Calculated properties

Calculations on tetragonal Ba₂TiTaO₆ in P4/mmm, #123 with MACE-MPA-0 (machine-learned potential) yield a shear modulus (Hill average) of 86.58 GPa, a Young's modulus (Hill average) of 217.5 GPa, an elastic constant C11 of 256.8 GPa, an elastic constant C12 of 78.59 GPa, an elastic constant C13 of 94.76 GPa and an elastic constant C33 of 291.3 GPa.
With SevenNet-0 (machine-learned potential), we obtain for orthorhombic BC₂P in P222₁, #17 (-2.4% axial strain in the [100] direction) (remark: doubtful: it relaxed to a cell whose proportions differ from the given one's by over 8%) an energy relative to the unstrained cell of 3.792 meV/atom and a uniaxial stress, positive in tension of -6.104 GPa.